Computed values

Compound	Symmetry	Functional	Result
Ba2UOsO8	P-1	r²SCAN	electric field gradient (EFG) V_zz at osmium nuclei 9.66 ×10²¹ V/m²; quadrupole asymmetry parameter for osmium 0.73
Gd₃Mg₃HgIn₂	P-62m	r²SCAN	electric field gradient (EFG) V_zz at mercury nuclei -10.6 ×10²¹ V/m²; quadrupole asymmetry parameter for mercury 0.23; magnitude of C_Q(Hg) 99.4 MHz; highest-frequency Hg NQR line 50.2 MHz
TiTaAu	P4/nmm	r²SCAN	electric field gradient (EFG) V_zz at gold nuclei -18.1 ×10²¹ V/m²
Y₄CoIr	C2/c	r²SCAN	electric field gradient (EFG) V_zz at iridium nuclei 14.3 ×10²¹ V/m²; quadrupole asymmetry parameter for iridium 0.33
Ag₂HgSiTe₂Se₂	C2	r2SCAN+rVV10	electric field gradient (EFG) V_zz at mercury nuclei 25.7 ×10²¹ V/m²; quadrupole asymmetry parameter for mercury 0.88; magnitude of C_Q(Hg) 240 MHz; highest-frequency Hg NQR line 135 MHz
Sr3Au2Zn2Sb4	P-3m1	r2SCAN+rVV10	electric field gradient (EFG) V_zz at gold nuclei 41.3 ×10²¹ V/m²; quadrupole asymmetry parameter for gold 0.00; magnitude of C_Q(Au) 547 MHz; highest-frequency Au NQR line 273 MHz
LaRuIr2Ga4	R-3m	r²SCAN	electric field gradient (EFG) V_zz at lanthanum nuclei 0.34 ×10²¹ V/m²; magnitude of C_Q(La) 1.71 MHz; highest-frequency La NQR line 0.367 MHz
Sr₂Rh₃IrSn₄	P-4m2	r²SCAN	electric field gradient (EFG) V_zz at iridium nuclei 7.17 ×10²¹ V/m²; quadrupole asymmetry parameter for iridium 0.00
Sr₂RhIr₃Ge₄	P-4m2	r²SCAN	electric field gradient (EFG) V_zz at rhodium nuclei 1.87 ×10²¹ V/m²
Tl₂HgCdF₆	C2/m	r²SCAN	electric field gradient (EFG) V_zz at mercury nuclei 6.86 ×10²¹ V/m²; quadrupole asymmetry parameter for mercury 0.79; magnitude of C_Q(Hg) 64.2 MHz; highest-frequency Hg NQR line 35.3 MHz
Hg₂Zn₂OF₆	Fd-3m	r²SCAN	electric field gradient (EFG) V_zz at mercury nuclei -27.5 ×10²¹ V/m²; quadrupole asymmetry parameter for mercury 0.00; magnitude of C_Q(Hg) 258 MHz; highest-frequency Hg NQR line 129 MHz
Y₅Pt₂Ge₅	C2/m	r²SCAN	electric field gradient (EFG) V_zz at platinum nuclei 39.3 ×10²¹ V/m²; quadrupole asymmetry parameter for platinum 0.08
Ir₂In₃	P-3m1	r²SCAN	electric field gradient (EFG) V_zz at iridium nuclei -2.90 ×10²¹ V/m²; quadrupole asymmetry parameter for iridium 0.00; magnitude of C_Q(Ir) 57.3 MHz; highest-frequency Ir NQR line 28.7 MHz
Ag₂AuNpCl₈	P-1	r2SCAN+U	electric field gradient (EFG) V_zz at gold nuclei -17.3 ×10²¹ V/m²; quadrupole asymmetry parameter for gold 0.18; magnitude of C_Q(Au) 229 MHz; highest-frequency Au NQR line 115 MHz
AuSn₆Se₃S₂	C2/m	r2SCAN+rVV10	electric field gradient (EFG) V_zz at gold nuclei 3.30 ×10²¹ V/m²; quadrupole asymmetry parameter for gold 0.14; magnitude of C_Q(Au) 43.6 MHz; highest-frequency Au NQR line 21.9 MHz
La4Au2O9	Pbcn	r²SCAN	electric field gradient (EFG) V_zz at gold nuclei 12.0 ×10²¹ V/m²; quadrupole asymmetry parameter for gold 0.27; magnitude of C_Q(Au) 159 MHz; highest-frequency Au NQR line 80.3 MHz
HfPtAl	P-62c	r²SCAN	electric field gradient (EFG) V_zz at hafnium nuclei 14.6 ×10²¹ V/m²; quadrupole asymmetry parameter for hafnium 0.69; magnitude of C_Q(Hf) 1190 MHz; highest-frequency Hf NQR line 242 MHz
Mn₂Ir	Pnma	r²SCAN	electric field gradient (EFG) V_zz at iridium nuclei 7.30 ×10²¹ V/m²; quadrupole asymmetry parameter for iridium 0.21; magnitude of C_Q(Ir) 144 MHz; highest-frequency Ir NQR line 72.6 MHz
Ba₄InGe	P-1	r²SCAN	electric field gradient (EFG) V_zz at indium nuclei -6.19 ×10²¹ V/m²; quadrupole asymmetry parameter for indium 0.88; magnitude of C_Q(In) 116 MHz; highest-frequency In NQR line 18.0 MHz; electric field gradient (EFG) V_zz at germanium nuclei 11.7 ×10²¹ V/m²; quadrupole asymmetry parameter for germanium 0.31
CoNi₂Pt	I4/mmm	r²SCAN	electric field gradient (EFG) V_zz at cobalt nuclei 0.56 ×10²¹ V/m²; magnitude of C_Q(Co) 5.70 MHz; highest-frequency Co NQR line 1.22 MHz
HfZrMoAu	P4mm	r²SCAN	electric field gradient (EFG) V_zz at hafnium nuclei 8.63 ×10²¹ V/m²; magnitude of C_Q(Hf) 703 MHz; highest-frequency Hf NQR line 151 MHz
AuGeSiP₃	Cm	r²SCAN	electric field gradient (EFG) V_zz at gold nuclei -4.77 ×10²¹ V/m²; quadrupole asymmetry parameter for gold 0.48; magnitude of C_Q(Au) 63.1 MHz; highest-frequency Au NQR line 32.7 MHz
Sr₂CuAuSb₂	P-6m2	r2SCAN+rVV10	electric field gradient (EFG) V_zz at gold nuclei 45.6 ×10²¹ V/m²; quadrupole asymmetry parameter for gold 0.00; magnitude of C_Q(Au) 604 MHz; highest-frequency Au NQR line 302 MHz
Hf₆IrBi₂	P-62m	r²SCAN	electric field gradient (EFG) V_zz at iridium nuclei 36.8 ×10²¹ V/m²; quadrupole asymmetry parameter for iridium 0.00; magnitude of C_Q(Ir) 727 MHz; highest-frequency Ir NQR line 363 MHz; electric field gradient (EFG) V_zz at bismuth nuclei -5.14 ×10²¹ V/m²
Nb₂Ni₂Au	P4/mbm	r²SCAN	electric field gradient (EFG) V_zz at gold nuclei 22.1 ×10²¹ V/m²; quadrupole asymmetry parameter for gold 0.00; magnitude of C_Q(Au) 292 MHz; highest-frequency Au NQR line 146 MHz
Ca₃Pt₂Ga₉	Immm	r²SCAN	electric field gradient (EFG) V_zz at platinum nuclei 11.5 ×10²¹ V/m²; quadrupole asymmetry parameter for platinum 0.56
CeOs₂	Fd-3m	r²SCAN	electric field gradient (EFG) V_zz at osmium nuclei -27.7 ×10²¹ V/m²; quadrupole asymmetry parameter for osmium 0.00; magnitude of C_Q(Os) 577 MHz; highest-frequency Os NQR line 288 MHz
LaIrIn₄	Cmcm	r²SCAN	electric field gradient (EFG) V_zz at iridium nuclei 7.49 ×10²¹ V/m²; quadrupole asymmetry parameter for iridium 0.51
SrAuSb	P-6m2	r2SCAN+rVV10	electric field gradient (EFG) V_zz at gold nuclei 38.6 ×10²¹ V/m²; quadrupole asymmetry parameter for gold 0.00
HgCrPoO6	C2/c	r²SCAN	electric field gradient (EFG) V_zz at mercury nuclei -65.8 ×10²¹ V/m²; quadrupole asymmetry parameter for mercury 0.25; magnitude of C_Q(Hg) 616 MHz; highest-frequency Hg NQR line 311 MHz; quadrupole asymmetry parameter for chromium 0.14
Ni₈PtSi₄B₂	I-42m	r²SCAN	electric field gradient (EFG) V_zz at platinum nuclei 7.70 ×10²¹ V/m²; quadrupole asymmetry parameter for platinum 0.00
Mg₃Zr₂Pt₂	R-3m	r²SCAN	electric field gradient (EFG) V_zz at platinum nuclei 9.96 ×10²¹ V/m²; quadrupole asymmetry parameter for platinum 0.00